First-principles data

rhombohedral Au2BaMg (space group R-3m, No. 166) was studied in MACE-MPA-0 (machine-learned potential), where its ΔEf equals -0.66 eV per atom.
trigonal CsSb2TlZn2 (space group P-3m1, No. 164) was studied in PET-OMat-S (machine-learned potential), where its ΔEf equals -0.20 eV per atom.
Within PET-MAD-S 1.6 (machine-learned potential), tetragonal AuNb8 (space group I4/mmm, No. 139) is found to have a ΔEf of -0.06 eV per atom.
orthorhombic Ag2Se3Sn (space group Fdd2, No. 43) was studied in LDA (remark: doubtful: it includes the strain energy of another functional's geometry), where its ΔEf equals -0.11 eV per atom.
Within r2SCAN+SOC, tetragonal Ag4PdZn5 (space group P4/mmm, No. 123) is found to have a ΔEf of -0.14 eV per atom.
monoclinic ordered Mo0.25W0.75Rh2 (space group Cm, No. 8) was studied in GGA-PBEsol, where its ΔEf equals -0.27 eV per atom.
Within GAM, tetragonal Ru2Y3Zn (space group P4/mmm, No. 123) (remark: doubtful: it includes the strain energy of another functional's geometry) is found to have a ΔEf of -0.20 eV per atom.
orthorhombic AuCuLa2 (space group Pmn2_1, No. 31) was studied in optB86b-vdW (remark: doubtful: it includes the strain energy of another functional's geometry), where its ΔEf equals -0.50 eV per atom.
monoclinic Ge2Pb2SiSn (space group Cm, No. 8) was studied in SevenNet-l3i5 (machine-learned potential) (remark: doubtful: it relaxed to a cell whose proportions differ from the given one's by over 8%), where its ΔEf equals 0.18 eV per atom.
Within HSE, monoclinic C2F4LuSc3 (space group Cm, No. 8) is found to have a ΔEf of -2.61 eV per atom.
tetragonal As2GaIn2Sb (space group I-4m2, No. 119) was studied in MACE-MPA-0 (machine-learned potential), where its ΔEf equals -0.20 eV per atom.
Ti4Co5Ir3 (space group Pm) was studied in MACE-MPA-0 (machine-learned potential) (remark: doubtful: it relaxed to a cell whose proportions differ from the given one's by over 8%), where its ΔEf equals -0.46 eV per atom.
trigonal dititanium carbide (Ti2C) (space group P-3m1, No. 164) was studied in GGA-PBEsol, where its ΔEf equals -0.67 eV per atom.
rhombohedral AlIn6N7 (space group R3m, No. 160) was studied in r2SCAN+D3(BJ) (remark: doubtful: it includes the strain energy of another functional's geometry), where its ΔEf equals -0.28 eV per atom.
Experimentally, In2Te5 (phase not stated) has a formation enthalpy of -0.2838 eV/atom. Within LDA, In2Te5 (space group C2/m) (remark: doubtful: it includes the strain energy of another functional's geometry) is found to have a ΔEf of -0.16 eV per atom.
Within MACE-MPA-0 (machine-learned potential), V2FePt5 (space group Cmmm) is found to have a ΔEf of -0.46 eV per atom.